DFT results

* Ge2Sb2Se2Te3 (space group Cm, monoclinic), +2.4% biaxial strain in the (001) plane, other dimensions held: MACE-MPA-0 (machine-learned potential) energy relative to the unstrained cell 6.607 meV/atom, mean in-plane stress, positive in tension 1.253 GPa
* HfW2TaSe8 (space group P-6m2, hexagonal): PBE+D3(BJ) formation energy -0.73 eV/atom
* AlGaN2 (space group Pm, monoclinic): DFT-PBEsol energy relative to the P2/m structure -2.82 meV/atom
* NaLiS (space group P63/mmc): DFT-PBEsol elastic constant C33 31.16 GPa, elastic constant C44 25.29 GPa, Poisson's ratio (Hill average) 0.222, longitudinal speed of sound in a polycrystal 5.705 km/s, transverse speed of sound in a polycrystal 3.411 km/s, elastic Debye temperature 433.1 K
* ScInO3 (space group R3c, rhombohedral): SCAN computed band gap 3.40 eV
* BaCaPd4As4 (space group I4/mmm): vdW-DF-C09 (remark: doubtful: it includes the strain energy of another functional's geometry) formation energy -0.71 eV/atom
* ScCu2GaO4 (space group P-3m1), +3% biaxial strain in the (0001) plane: DFT-r2SCAN lowest optical phonon at the zone centre (negative if imaginary) 50.67 cm⁻¹
* Mn2YO4 (space group C2/c, monoclinic), +1% biaxial strain in the (001) plane: DFT-PBE (remark: not the ground state) mean electron effective mass 1.13 m_e
* TiVC2 (space group P4/mmm), on the lattice of TiNbC2: DFT-r2SCAN density of states within about 0.2 eV of the Fermi level 0.496 states/eV per atom, mean Fermi velocity 3.942 10⁵ m/s
* Al2In3P3As2 (space group Cm, monoclinic), -0.75% biaxial strain in the (001) plane: DFT-PBEsol longest distance from Al to its first shell of neighbours 2.449 Å, strain normal to the (001) plane 0.678 %
* GaInLa (space group P-6m2, hexagonal), on the lattice of LaHgGa: DFT-PBEsol computed band gap 0.00 eV
* HfNbO4 (space group Pc): DFT (LDA) density of states within about 0.4 eV of the Fermi level 0.405 states/eV per atom
* TiMoCN (space group P3m1): AM05 volume 10.0 Å³/atom
* Ti2ZrPb3O9 (space group P4mm, tetragonal), +0.75% biaxial strain in the (001) plane: PBE+U mean electron effective mass 1.07 m_e
* SnTaBa2O6 (space group P4/mmm, tetragonal): MACE-MPA-0 (machine-learned potential) lowest optical phonon at the zone centre (negative if imaginary) -112.3 cm⁻¹
* Hf2CaSrO6 (space group I-42m, tetragonal): DFT-r2SCAN hole mass (harmonic mean over directions) 0.925 m_e
* B2 FeCo (space group Pm-3m): DFT (LDA) density of states within about 0.2 eV of the Fermi level 0.827 states/eV per atom, mean Fermi velocity 3.466 10⁵ m/s, spin polarisation near the Fermi level -61.26 %, largest spin moment on one atom 2.712 μB; vs lab value: ordered moment 3 μB (CuZn type, for Fe, ordered state)
* Ga3P2Sb (space group I-4m2, tetragonal), -3% biaxial strain in the (110) plane: DFT-PBEsol strain normal to the (110) plane 2.654 %
* Al8P3As5 (space group Cm, monoclinic), Cm order with 46% unlike pairs: HSE06@PBE computed smallest direct gap 2.210 eV
* Ti2ZrHfO8 (space group Cmm2, orthorhombic), -1% uniaxial strain along [100]: DFT-r2SCAN longest distance from Zr to its first shell of neighbours 2.093 Å, mean transverse strain 0.133 %
* SrRu2TiO6 (space group P4/mmm): CHGNet 0.3.0 (machine-learned potential) lowest optical phonon at the zone centre (negative if imaginary) -302.4 cm⁻¹
* PbTlI3 (space group Pm-3m, cubic): DFT-HSE06 computed band gap 1.93 eV; vs lab value: PbTlI3 (perovskite-like): band gap 2.3 eV
* CrN (space group I4/mmm, tetragonal), +1.5% shear strain between [110] and [001]: DFT-PBEsol largest spin moment on one atom 2.175 μB, energy relative to the unstrained cell 0.504 meV/atom, shear stress 1.290 GPa; vs lab value: unstrained CrN (phase not stated): ordered moment 2.4 μB (for Cr, 77 K)
* YSc3InN5 (space group Cm): PET-OMAD-S+D3(BJ) (machine-learned potential) shear modulus (Hill average) 128.6 GPa, Young's modulus (Hill average) 315.3 GPa, Poisson's ratio (Hill average) 0.226, longitudinal speed of sound in a polycrystal 7.936 km/s, transverse speed of sound in a polycrystal 4.723 km/s, elastic Debye temperature 684.4 K